Calculated properties

Formula	Space group	System	Method	Remark	Result
platinum dialuminide	Fm-3m, no. 225	CaF2 structure, [111] tensile test at a constant negative hydrostatic pressure of magnitude 2 GPa, other stresses relaxed, stress and strain zeroed at that pressure	r²SCAN	past the first instability in r2SCAN	strain enthalpy at 32.5% tensile strain 380.3 meV/atom; strain enthalpy at 35% tensile strain 417.4 meV/atom
α-quartz SiO2(0001) bearing 9.7 nm⁻² geminal silanols, OH-to-F exchanged at 9.7 nm⁻²	-	one impact of a neutral 25 eV Ar atom, incident along the surface normal, on a trajectory passing 1.19 Å from the F atom 1.3 Å above the top and 1.39 Å from the Si atom at the top, substrate at 0 K	r²SCAN molecular dynamics	one trajectory, not a mean	highest recoil energy among the slab's fluorine atoms 6.47 eV
Cd-doped wurtzite ZnO with Cd on 8.33% of cation sites	-	(0001) film, in-plane biaxial strain -1%, a single quasi-random Zn44Cd4O48 configuration	r²SCAN+rVV10	-	mass density ρ 5.948 g/cc; effective polar phonon frequency normal to the c axis 403 cm⁻¹; effective polar phonon frequency for E ∥ c 390 cm⁻¹
Langmuir–Hinshelwood step acac(a) + H2O(a) → Hacac(a) + OH(a) over Ir(100)	-	Hacac: acetylacetone (enol), acac: acetylacetonate	r²SCAN+rVV10//rev-vdW-DF2	the same calculation in rev-vdW-DF2 missed its lab check	ΔE‡ from the separately adsorbed reactants 0.64 eV
porous methylated silica glass (SiCOH) containing two CH3 groups per three Si (modeled by Si27C18O45H54)	-	one NO molecule, bottleneck geometry for a single cell: centre to nearest atom of the empty glass 2.66 Å, shortest guest–glass separation N···H 2.71 Å	r²SCAN+rVV10	the glass is a bond-switching model; the search can miss sites where the gas takes an electron or reacts; the top is approximate, as no saddle converged	hop length 2.7 Å; maximum net host-atom displacement Δr_max for the jump 0.3 Å; saddle-point energy of that single hop relative to its higher-energy endpoint (lower-precision settings) 0.01 eV; barrier height of that single hop above the lower of its two minima, at coarser numerical settings 0.03 eV
zinc-blende ZnS	-	Ge on the Zn site, spin magnetic moments of 0 and 1 μB in charge states +2 and +1, respectively	HISS	such values missed their lab check	E(q = +2, Req of q = +1) − E(q = +2, Req of q = +2) 0.91 eV; SHR in charge state +2, from the geometry of charge state +1 24; ħω_eff, charge state q = +2, along the +2/+1 configuration coordinate 37 meV; E(q = +1, Req of q = +2) − E(q = +1, Req of q = +1) 0.92 eV; SHR in charge state +1, from the geometry of charge state +2 27; ħω_eff, charge state q = +1, along the +2/+1 configuration coordinate 33 meV
GaN(10-10) (bare)	-	band of the antisymmetric C-H stretch of CH3 bonded to N (the highest in wavenumber of 3 such; 2 modes per cell) at the reacting site after the step Hf(NMe2)4 → Hf(NMe2)3* + NMe2*, simulation cell of 1.0 nm²	rev-vdW-DF2	the product may have lower forms	mean bond distance of the stretching bonds 1.097 Å
zinc blende Al0.67Sc0.33N with Zn on 8.33% of the cation sites and O on 8.33% of the anion sites	-	stress-free, one quasi-random Al28Sc16Zn4N44O4 cell	r²SCAN+rVV10	not checked against measurements	energy relative to the wurtzite phase 106.1 meV per formula unit
intergranular diffusion of Al along the Σ13 (510)[001] symmetric tilt grain boundary of bcc Mo	-	-	GGA-PBEsol	the same calculation in r2SCAN missed its lab check	diffusion activation energy along [001], including any defect formation 2.60 eV; diffusion activation energy along [1-50], including any defect formation 4.33 eV
ordered Hf0.5Zr0.5O2	Pc, no. 7	W on the Hf site paired with Al on the Zr site, polar orthorhombic phase, Hf and Zr in alternate (001) planes, charge 0, spin 1/2, about C1 symmetry, nucleus: Hf with 7 O at 2.03 to 2.35 Å, 3.51 Å from the atom with the most spin	PBEsol on HSE06 geometries	-	net unpaired spin inside the atomic Voronoi polyhedron 0.004 electrons
amorphous ZrO2 on amorphous Al2O3	-	O atom (bonded to 2 Al at 1.74 Å and 1 Zr at 2.50 Å; 1.7 Å from the defect's centre; 1.8 Å into the amorphous Al2O3 from the interface) at an O vacancy (charge +2; 3.0 Å into the amorphous Al2O3 from the interface) in a stack	PBEsol ΔSCF on HSE06 geometries	atoms' shifts narrowly missed their lab check; one small model of the interface; includes a wider rearrangement of the stack	O 1s chemical shift relative to the same atom in the absence of the defect 0.33 eV; ΔEB^initial(O 1s) vs. the same atom without the defect 0.43 eV; core-hole screening contribution to the O 1s shift with respect to the same atom in the absence of the defect -0.10 eV
an extra K atom in amorphous Y2O3	-	charge +1, Fermi level at mid-gap, mean over cells' lowest sites	r²SCAN	not checked against measurements; a learned potential made the glass; the glass settled further in some cells	solution energy relative to bulk K -0.28 eV; solution energy with a gas-phase K atom as reference -1.12 eV
CF3COOH adsorbed on the clean m-HfO2(-111) surface	-	adsorbed without dissociation, 0.76/nm²	rev-vdW-DF2//r²SCAN+rVV10	not checked against measurements; at best metastable, as a reacted form is lower in r2SCAN+rVV10; a bond of the surface opens	ΔE_ads (negative means binding) -1.88 eV
InSb (F-43m) with Sn on 3.12% of the In sites (4.5×10²⁰ cm⁻³)	-	periodic array of neutral dopants, at the undoped r2SCAN+rVV10 lattice, no spin-orbit coupling	HSE06 on r²SCAN geometries	this method missed its lab check	calculated doping-induced change in the separation of the host-like conduction and valence band edges -0.083 eV
gaseous GeMeCl2	-	name: dichloro(methyl)germanium	G0W0@ωB97X-D3(BJ)//ωB97X-D3(BJ)	not checked against measurements	binding energy of occupied level 13 counted down from the HOMO, degenerate levels counted once 23.3 eV; binding energy of occupied level 14 counted down from the HOMO, degenerate levels counted once 24.7 eV; binding energy of occupied level 15 counted down from the HOMO, degenerate levels counted once 25.4 eV
supported W cluster (5 atoms) on clean TiO2(110) in the rutile structure	-	minimum-energy configuration found, non-reacted with the surface	GGA-PBEsol	the same calculation in r2SCAN+rVV10 missed its lab check; rests on an intact structure that is metastable against reacting with the surface; depends on the slab's thickness	average adatom–adatom binding energy per atom of the cluster, isolated-adatom reference (positive = attractive) 2.16 eV; detachment energy of one atom to an isolated adatom 3.63 eV; binding energy relative to separate adsorbed clusters of 3 and 2 atoms (positive if bound) 4.83 eV